Computed values

Within r2SCAN, Rb₂NaMnH₆ (Fm3̄m) is found to have a calculated band-gap energy of 0.00 eV.